- orthorhombic Y12Ni5Ga (Immm): DFT (r2SCAN) free-carrier plasma energy without interband screening 1.75 eV, smallest principal value of unscreened ħω_p 1.68 eV, energy of the lowest-lying plasmon 12.52 eV, localised surface plasmon Q factor (−ε1/ε2) for 633 nm light 0.13, absorptance averaged over the solar spectrum in the opaque limit 43 %, visible light transmission (VLT) through a 10 nm film 27 %
- tetragonal In9SnTe6 (I4/m): r2SCAN+rVV10 Vzz(Sn) -5.83 ×10²¹ V/m², asymmetry parameter of the electric field gradient at Sn 0.00
- orthorhombic Zr3CoSi2 (Pnma): DFT (r2SCAN) ⟨V_Bader⟩(Zr) 15.4 Å3, ⟨V_Bader⟩(Co) 16.3 Å3, ⟨V_Bader⟩(Si) 22.0 Å3
- monoclinic YSc2HfP4 (P2/m): DFT (r2SCAN) 4d-projected electron count per Y site in the occupied bands 2.2, 3d-projected electron count per Sc site in the occupied bands 1.8, EF-referenced center of mass of the occupied Sc 3d partial DOS -3.09 eV, 5d-projected electron count per Hf site in the occupied bands 2.9, 3p-projected electron count per P site in the occupied bands 4.0, EF-referenced center of mass of the occupied P 3p partial DOS -3.33 eV
- tetragonal Y5SbAs4 (I4/m): r2SCAN+rVV10 orbital-resolved DOS at EF for Y 4d (eV⁻¹ per Y atom) 0.095, orbital-resolved DOS at EF for Sb 5s (eV⁻¹ per Sb atom) 0.00, orbital-resolved DOS at EF for Sb 5p (eV⁻¹ per Sb atom) 0.10, orbital-resolved DOS at EF for As 4s (eV⁻¹ per As atom) 0.00, orbital-resolved DOS at EF for As 4p (eV⁻¹ per As atom) 0.071
- rhombohedral Ca2Ni6AlSi (R-3): DFT (r2SCAN) 400–700 nm absorption cross section per volume of a sphere in water in the small-particle limit 20 μm²/μm³, 700–1350 nm absorption cross section per volume of a sphere in water in the small-particle limit 5.2 μm²/μm³
- trigonal cadmium pertechnetate (P-3m1): r2SCAN+rVV10 DOS effective mass md* of the conduction band 12 m₀, CB effective density of states at room temperature 1.1e+21 per cm³, energy offset of the second conduction band from the first 0.00 eV, hole effective mass 4.1 m₀, hole density-of-states effective mass 14 m₀, VB effective density of states at room temperature 1.3e+21 per cm³
- Na2ZnBe2O4 (C2/m): DFT (r2SCAN) electron effective mass 0.44 m₀
- triclinic C22H18CoN2O10 (P-1): r2SCAN+rVV10 C24 -37.7 GPa, C25 11.6 GPa, C26 -2.8 GPa, C34 -30.0 GPa, C35 14.4 GPa, C36 0.1 GPa
- orthorhombic Mg2CoNiGe2 (Ibam): DFT (r2SCAN) Vzz(Mg) -0.91 ×10²¹ V/m², asymmetry parameter of the electric field gradient at Mg 0.07, magnitude of the Mg quadrupole coupling constant 4.39 MHz, frequency of the uppermost Mg NQR line 1.32 MHz, Vzz(Co) -0.31 ×10²¹ V/m², asymmetry parameter of the electric field gradient at Co 0.21
- triclinic Hf2ON2 (P1): DFT (r2SCAN) C24 0.7 GPa, C25 1.5 GPa, C26 -7.6 GPa, C34 0.3 GPa, C35 -1.1 GPa, C36 7.4 GPa
- monoclinic C8H20Cl4CuN2O4 (P2_1/c): r2SCAN+rVV10 V/N 10.0 Å³/atom
- triclinic Tl2Al2O(PO4)2 (P-1): DFT (r2SCAN) E_f -2.48 eV atom⁻¹
- monoclinic ZnInAlTe2Se2 (C2): r2SCAN+rVV10 V/N 28.6 Å³/atom
- hexagonal WMoSe3S (P-6m2): hybrid DFT (HSE06) calculated band gap Eg 1.00 eV
- CuNi2(PO4)2 (P-1): r2SCAN+U E_f -1.91 eV atom⁻¹
- monoclinic Ni2Pt (C2/m): DFT (r2SCAN) magnetization 0.65 T, spin polarization at EF -75 %
- rhombohedral zirconium(IV) telluride (R-3m): r2SCAN+rVV10 reflectance at 450 nm 23 %, reflectance at 550 nm 26 %, reflectance at 633 nm 48 %, reflectance at 650 nm 50 %
- CoGa2F9 (C2/m): r2SCAN+U C46 -42.9 GPa
- monoclinic Ba5Ca (C2/m): DFT (r2SCAN) C11 14.1 GPa, C12 7.2 GPa, C13 6.0 GPa, C22 13.5 GPa, C23 7.9 GPa, C33 13.4 GPa
- orthorhombic Cs3PaTe4 (Cmmm): hybrid DFT (HSE06) calculated min. direct gap 1.67 eV, calculated electronic band gap Eg with SOC included 1.29 eV, calculated smallest direct gap including spin–orbit coupling (SOC) 1.49 eV
- MgZrPdAu (F-43m): DFT (r2SCAN) free-carrier plasma energy without interband screening 5.40 eV, energy of the lowest-lying plasmon 11.92 eV, localised surface plasmon Q factor (−ε1/ε2) for 633 nm light 0.26, absorptance averaged over the solar spectrum in the opaque limit 39 %, visible light transmission (VLT) through a 10 nm film 41 %, average interband dielectric loss factor ε″ over the 800–2500 nm band 25
- monoclinic Ti4C2ON (P2/m): DFT (r2SCAN) free-carrier plasma energy without interband screening 5.31 eV, smallest principal value of unscreened ħω_p 4.31 eV, energy of the lowest-lying plasmon 12.01 eV, localised surface plasmon Q factor (−ε1/ε2) for 633 nm light 0.29, absorptance averaged over the solar spectrum in the opaque limit 44 %, visible light transmission (VLT) through a 10 nm film 52 %
- Fe2CoIr9 (P4/mmm): DFT (r2SCAN) (remark: metallic, and in good metals electrons carry most of the heat) K/G 1.77, longitudinal wave speed cL 5.32 km/s, speed of sound (transverse waves) 3.02 km/s, average acoustic velocity 3.36 km/s, θD 418 K, minimum lattice thermal conductivity 1.1 W m-1 K-1
- tetragonal Y2Cu3InGa4 (P-4m2): DFT (r2SCAN) E_f -0.49 eV atom⁻¹
- triclinic C14H20Cl4N2O4U (P-1): r2SCAN+rVV10 C44 6.0 GPa, C55 9.5 GPa, C66 10.7 GPa, C14 2.6 GPa, C15 -2.0 GPa, C16 -6.6 GPa
- trigonal CaMg2BiAs (P3m1): r2SCAN+rVV10 V/N 26.3 Å³/atom
- rhombohedral Hg2Tl2Te (R-3m): hybrid DFT (HSE06) calculated electronic band gap Eg with SOC included 0.00 eV
- tetragonal HoRh2B2C (I4/mmm): DFT (r2SCAN) minimum boron–carbon bond distance d_min 1.49 Å, minimum rhodium–boron bond distance d_min 2.17 Å, minimum holmium–carbon bond distance d_min 2.66 Å
- Er2Co7B3 (P6/mmm): DFT (r2SCAN) 5d-projected electron count per Er site in the occupied bands 2.3, EF-referenced center of mass of the occupied Er 5d partial DOS -2.96 eV, 3d-projected electron count per Co site in the occupied bands 7.8, EF-referenced center of mass of the occupied Co 3d partial DOS -2.45 eV, 2p-projected electron count per B site in the occupied bands 2.7, EF-referenced center of mass of the occupied B 2p partial DOS -4.13 eV
- tetragonal TiV8 (I4/mmm): DFT (r2SCAN) Re εr at 633 nm wavelength 0.52, ε″(633 nm) 27
- Cs2PaI6 (Fm-3m): r2SCAN+rVV10 occupied I 5p band center relative to the valence band maximum -2.72 eV